Computed values

| compound | symmetry | system | method | remark | enthalpy with the P63/mmc phase taken as zero [meV/atom] |
|---|---|---|---|---|---|
| NbN | Fm-3m | at 1.5 GPa | DFT-HSE06 | doubtful: it includes the strain energy of another functional's geometry | -16.15 |